Computed values

## titanium disilicide in Fddd, unsupported 2.34-nm-thick nanosheet with (001) faces, made, thickness of 11 atomic layers, lattice parameters ordered a < b < c
r2SCAN results
remark: not checked against measurements
energy per atom relative to the bulk crystal at 0 K: 0.150 eV/atom
(E − E_bulk)/A at 0 K (A the nominal surface area): 2.01 J/m²

## indium gallium zinc oxide in P2/m, phosphorus-for-oxygen substitution, ordered cation arrangement, O site bonded to 2 Ga and 2 Zn at 2.03 Å on average, net magnetization 1 μB (q = +2), 0 μB (q = +1)
HISS + one-dimensional multiphonon theory with HSE06 coupling results
remark: one charge is never the lowest (negative U); other routes probably dominate; such values missed their lab check badly, and real capture can be far faster
direct nonradiative multiphonon electron capture cross section at room temperature, initial charge state +2: 3.2e-18 cm²

## reaction Rh(s) + RhF6(g) → 2 RhF3(s)
r²SCAN+rVV10//rev-vdW-DF2 results
remark: this method missed its lab check, putting depositions too far uphill
ΔE_elec of reaction: -5.12 eV
ΔrG at 200 °C, pi = 1 bar for every gas: -3.97 eV
ΔrG at 300 °C, pi = 1 bar for every gas: -3.75 eV
ΔrG at 400 °C, pi = 1 bar for every gas: -3.53 eV

## amorphous In-Ga-Zn oxide (In:Ga:Zn = 4:2:3), Ga atom (bonded to 4 O; 3.39 Å from the defect) at an O vacancy holding two H (charge +2; as one H on metal and a hydroxyl; the missing O was bonded to 4 In; nearest metals In at 2.1 Å, In at 2.3 Å, In at 2.6 Å, In at 2.6 Å and In at 3.3 Å)
HSE06 on r²SCAN geometries results
remark: such values missed their lab check; a learned potential made the glass
⁷¹Ga quadrupolar coupling constant C_Q: 15.9 MHz

## bare bixbyite In2O3(111), surface In atom (bonded to 5 O, and to O of the adsorbate; 1.2 Å below the adsorbate-free surface's top heavy atom; one of 2 alike) beside reacted acetic acid (split into C2H3O2 (on In) and H (on O)), coverage 0.56 per nm²
HSE06 ΔSCF on r²SCAN+rVV10 geometries results
remark: other products may be lower
In 3d5/2 chemical shift referenced to the substrate's own In 3d5/2 line: 0.18 eV

## α-cristobalite SiO2(101) with 4.9 single silanols per nm², surface O atom (bonded to H and Si, and to Hf of the adsorbate; level with the adsorbate-free surface's top heavy atom) beside the adsorbed product of the step O-Hf(OiPr)3* + H2O → O-Hf(OH)(OiPr)2* + iPrOH (earlier: Hf(OiPr)4 monomer binds at O-H and loses OiPr as iPrOH), coverage 0.61 per nm²
r²SCAN+rVV10 results
remark: the product may have lower forms
d_O-H: 0.97 Å
d_O-Si: 1.66 Å
O(surface)-Hf(adsorbate) bond distance: 2.41 Å

## clean W(110), reaction Hf(OiPr)4 → Hf(OiPr)3* + OiPr* (Hf(OiPr)4 = tetraisopropoxohafnium) at a full inhibitor layer of butanethiol (bound by BuSH → C4H9* + S* + ½ H2; 2.7 per nm²), lateral cell area: 1.48 nm²
optB88-vdW//r²SCAN+rVV10 results
remark: not checked against measurements; an unconfirmed saddle; its electronic state is in doubt; the inhibitors move aside, over an unknown barrier
energy barrier with respect to the adsorbed state: 0.99 eV

## Ru in P63/mmc, adsorbed atomic N on the (0001) surface, unreconstructed, with the B step (close-packed, with a triangular microfacet), on the vicinal (01-19) surface with terraces 10.5 Å wide on average, between A and B steps in turn, one N per 8.1 Å of step, with N at the step, bonded to 2 Ru of the step's edge
RPBE on rescaled PBEsol geometries results
remark: not checked against measurements
ΔE vs. lowest-energy terrace site: 0.32 eV

## porous organosilicate glass (SiCOH) with two methyl groups to three Si (modelled as Si27C18O45H54), one CO molecule, at one cell's lowest site, centred 2.65 Å from the nearest atom of the undisturbed glass, closest contact O to H 2.78 Å
rev-vdW-DF2 on r²SCAN+rVV10 geometries results
remark: not checked against measurements; the glass is a bond-switching model
ΔE_sol (free gas → dissolved state, negative if exothermic): -0.21 eV

## hafnium(IV) oxide in Pca2_1, interstitial oxygen, charge -1, spin 1/2, about C1 symmetry, nucleus: O with 3 Hf at 2.05 to 2.14 Å, 2.48 Å from the atom with the most spin
HSE06 results
remark: this charge is never the stable one; the electron may be partly the host's own
spin-up minus spin-down p occupation in the atom's PAW sphere: 0.025 electrons

## Ba-doped polar orthorhombic ZrO2 (Pca2₁) with Ba on 3.12% of cation sites and charge-compensating vacancies on 1.56% of O sites, unstressed, a single quasi-random Zr31BaO63 supercell, uniform P reversal in which polar and spacer layers trade places
LDA results
remark: not checked against measurements
ferroelectric switching barrier: 48.1 meV per formula unit
energy of the switched state referenced to the as-built state, dopants staying on the same sites: 29.6 meV per formula unit
half the switched polarization along c: 51.0 μC/cm2

## otherwise clean In0.5Ga0.5P(110) surface, reaction H* + H* → H2(g) (recombinative desorption) at two bonded surface atoms (Ga-H and P-H), 1.36 nm² slab cell
rev-vdW-DF2//r²SCAN+rVV10 results
remark: r2SCAN+rVV10 missed its lab check on barriers; a higher saddle may lie on the way; one random arrangement of the alloy
Ea: 1.54 eV
reverse activation barrier measured from the adsorbed final state: 1.35 eV

## tetragonal polymorph of ZrO2 (P42/nmc) with 3.12% of its cation sites taken by Lu and 3.12% by Nb, relaxed lattice parameters and positions (zero stress), one Zr30LuNbO64 SQS, no configurational averaging
HSE06 on r²SCAN+rVV10 geometries results
remark: the same calculation in r2SCAN+rVV10 missed its lab check
energy relative to the polar orthorhombic Pca2_1 phase: 26.5 meV per formula unit

## OH adsorbed on 4H-SiC(0001), with one H on each top Si atom, coverage 1.02 per nm², intact
r²SCAN+rVV10 results
remark: a self-trapped state could be lower; the gap nearly closes, so it's sensitive to the cell and method; at best metastable, as a reacted form is lower in r2SCAN+rVV10
nonlocal vdW term of the adsorption energy: -0.13 eV
change in vibrational zero-point energy (ZPE) due to adsorption: 0.16 eV
maximum harmonic frequency of the adsorbate: 3770 cm⁻¹

## hydroxylated α-Al2O3(0001) with 15.3 bridging OH/nm², reaction O-H* + O-Hf(NEtMe)3* → (O)2Hf(NEtMe)2* + HNEtMe (later ligand exchange; following O-H* + Hf(NEtMe)4 → O-Hf(NEtMe)3* + HNEtMe; the grafted Hf is bonded to one O and two OH of the surface), 1.37 nm² slab cell
r²SCAN+rVV10 results
ZPE contribution to the activation energy: -0.10 eV
ZPE correction to the reaction energy, with separated products as the final state: 0.03 eV

## the aqueous cleavage of the Nb-N bond of NbO(OH)2-NHNbO(OH)2 (a cluster model of the oxidised surface of a nitride of Nb) by HF, 3 further explicit waters, etchant at 1 mol/L, a path on which the metal first binds the new group
PBE0-D3(BJ)/SMD//B3LYP-D4 results
remark: this method missed its lab check; the change with temperature is unreliable; the metal has fewer neighbors than in many solids, so may react far more easily than its film; the metal may hold too few waters; ωB97M-V's barriers on metals are below measured ones; forms with a further bridge, which can be much lower, were left out
log10 of the Eyring rate constant per bond (s⁻¹) at 80 °C and 1 M etchant: 7.8

## amorphous Ga-Zn-O with Ga:Zn = 1:5, Zn atom (bonded to 4 O; 2.61 Å from the defect) at an O vacancy holding one H (charge -1; as H on metal; the missing O was bonded to 2 Ga and 1 Zn; nearest metals Ga at 1.7 Å, Zn at 1.8 Å, Ga at 2.5 Å, Zn at 3.1 Å and Zn at 3.3 Å)
r2SCAN results
remark: not checked against measurements; a learned potential made the glass; metals trap two of the electrons, and in HSE06 such forms are almost never as stable as charge +1; without the cell's charged background, about 0.2 eV higher per unit of positive charge; with the core hole its sign may differ
initial-state ΔBE(Zn 1s) vs. the Zn mean in the defect-free film: -0.18 eV
initial-state ΔBE(Zn 1s) vs. the same atom without the defect: -0.19 eV

## the aqueous equilibrium [CoF2(H2O)4]⁺ + F⁻ ⇌ [CoF3(H2O)3] + H2O
ωB97M-V/SMD//B3LYP-D4 with no outer waters results
remark: this method missed its lab check; the method's mean absolute error on like measurements is 8.1 log units
common logarithm of the equilibrium binding constant at 25 °C: 15.8
ΔrG° at 25 °C: -90.3 kJ mol⁻¹

## c-elemental silicon, zinc interstitial defect, M_tot = 1 μ_B at q = +1, M_tot = 0 μ_B at q = 0
r2SCAN results
remark: such values missed their lab check
Franck–Condon relaxation energy in charge state +1 after a vertical transition from charge state 0: 0.01 eV
HR factor, q = +1, starting at the q = 0 geometry: 0.28
effective phonon energy ħΩ in charge state +1, along the +1/0 configuration coordinate: 34 meV
Franck–Condon relaxation energy in charge state 0 after a vertical transition from charge state +1: 0.01 eV
HR factor, q = 0, starting at the q = +1 geometry: 0.28
effective phonon energy ħΩ in charge state 0, along the +1/0 configuration coordinate: 34 meV

## Pmmn Cu3Al(100) with one adsorbed C atom per cell, 92 Å² surface cell, with the a axis shorter than b
r²SCAN + Boltzmann transport results
remark: this method missed its lab check on pure metals
1 − p, with p the Fuchs specularity parameter (0 for specular reflection): 0.547
surface-scattering contribution to the resistivity–thickness product per surface, thick-film limit, averaged over current directions: 9.16 μΩ cm nm
surface-scattering contribution to the resistivity–thickness product per surface, thick-film limit, current along [001]: 8.30 μΩ cm nm
surface-scattering contribution to the resistivity–thickness product per surface, thick-film limit, current along [010]: 10.02 μΩ cm nm
per-defect diffuse scattering cross section: 40.7 Å²
added resistivity × thickness versus the clean surface, scaled to one defect per nm²: 6.80 μΩ cm nm

## a-InGaZnO (In:Ga:Zn = 1:1:2), In atom (with a share of the trapped electrons; neighbours O at 2.10, 2.15 and 2.23 Å; nearest metal Zn at 2.78 Å; 1.76 Å from the defect) at an O vacancy (charge 0; the missing O was bonded to 1 In and 2 Zn; nearest metals In at 1.8 Å, Zn at 1.8 Å, Zn at 2.2 Å, Zn at 2.8 Å and In at 3.4 Å)
LAK on r²SCAN geometries results
remark: such values missed their lab check, which had only other elements; a learned potential made the glass
¹¹⁵In nuclear quadrupole coupling constant (C_Q): 284 MHz
quadrupolar asymmetry parameter ηQ: 0.86

## gas-phase reaction SiH3I → SiH2 + HI
transition-state theory on ωB97M(2)//PBE0-D3(BJ) results
remark: not checked against measurements; the saddle lies below the separated products
log10 of the HPL rate constant k∞ in s⁻¹ at 200 °C: -17.1
log10 of the HPL rate constant k∞ in s⁻¹ at 300 °C: -11.5
log10 of the HPL rate constant k∞ in s⁻¹ at 400 °C: -7.5

## TiAlN2 in I41/amd, Sn on N's site, an ordered alloy
PBEsol on r²SCAN geometries results
remark: not checked against measurements
heat of solution of tin (references: bulk Sn, N2): 13.17 eV

## Si0.5Ge0.5(100)-2×1 capped with one H per dimer atom, etch step H(g) → H (on the site's own Si), with the surface's Ge-Si parted (the first reaction of H• near the Si-Ge dimer bond of (*Ge)2(*GeH)SiH), initial bond lengths at one Si site: Si–H 1.49 Å, Si–Ge 2.38, 2.39, 2.44 Å, cell area 1.22 nm²
r²SCAN+rVV10 results
remark: this method missed its lab check on barriers; another bond may react more easily; no saddle was found; one random arrangement of the alloy; semilocal DFT tends to lower or remove radicals' barriers
forward activation energy, relative to the initial state (IS): 0.00 eV

## electron-attachment-induced dissociation of gaseous CaBr into Br⁻ and a neutral calcium atom
r²SCAN-D4//ωB97X-D3(BJ) results
remark: not checked against measurements
thermodynamic energy threshold E_thr at 0 K: 0.66 eV

## NH2- and NH-covered beta-phase Si3N4(0001) (6.0 and 6.0 per nm², respectively), C atom (in C4H10Ga; bonded to 2 H, C and Ga; one of 2 alike) of the adsorbed product of the step N-H* + GaEt3 → N-GaEt2* + C2H6, adsorbate coverage of 0.67 per nm²
PBEsol ΔSCF on r²SCAN+rVV10 geometries results
remark: its lab check passed, but had no case like this; the product may have lower forms
C 1s core-electron binding energy (CEBE) from the adsorbate-free substrate's vacuum level on a scale anchored to one measured line: 287.38 eV

## an isolated pair of neutral K and Sb atoms, lowest electronic state found, classical scattering by the repulsive part of the potential, by centre-of-mass energy
scalar-relativistic MP2 results
remark: not checked against measurements
cross section for momentum transfer at an energy of 100 eV: 4.79 Å²
cross section for momentum transfer at an energy of 300 eV: 2.82 Å²
cross section for momentum transfer at an energy of 1000 eV: 1.43 Å²
cross section for momentum transfer at an energy of 3000 eV: 0.701 Å²

## 1T-HfS2 in P-3m1, F on S's site
HSE06 results
remark: a less sure level; may be too deep; this method missed its lab check
(+/0) donor level above the valence band: 1.76 eV
(+/0) donor level below the conduction band: 0.07 eV

## Al1 Sc1 in Pm-3m, interstitial fluorine (F_i) diffusion, exposed to HF and H2 at 1 bar each, extrapolated from infinite dilution, ignoring compound formation
PBEsol + harmonic transition-state theory on rescaled r²SCAN geometries and vibrations results
remark: not checked against measurements
base-10 logarithm of the permeability in atoms per meter per second at 400 °C: 11.4
base-10 logarithm of the permeability in atoms per meter per second at 800 °C: 14.0

## a-InGaZnO (In:Ga:Zn = 4:1:1), O atom (bonded to 3 In at 2.06 to 2.17 Å), melt-quench model no. 2, without defects
LAK on r²SCAN geometries results
remark: such values missed their lab check; a learned potential made the glass
¹⁷O quadrupole coupling C_Q (eQV_zz/h): 4.49 MHz

## aqueous oxidation of the Ge-Ge bond of GeH(SiH3)2-GeH3 (a cluster model of SiGe) by peracetic acid, oxidation by a one-step mechanism, 1 mol dm⁻³ etchant, 3 explicit water molecules added
ωB97M-V/C-PCM//B3LYP-D4 results
remark: this method missed its lab check; the change with temperature is unreliable; B3LYP-D4 and ωB97M-V disagree, so the saddle may be misplaced; probably too high, as this functional overestimates saddles with a long O-O bond; ωB97M-V's barriers for Ge and SiGe are far above those from measured etch rates
log10 of the Eyring rate constant per bond (s⁻¹) at 80 °C and 1 M etchant: -13.2

## pair of neutral He and Bi atoms in vacuum, state: lowest found, energy reference: free atoms
scalar-relativistic CCSD(T) results
remark: not checked against measurements
energy relative to the separated atoms at R = 0.35 Å: 779.5 eV
energy relative to the separated atoms at R = 0.4 Å: 554.0 eV
energy relative to the separated atoms at R = 0.45 Å: 403.1 eV
energy relative to the separated atoms at R = 0.5 Å: 300.0 eV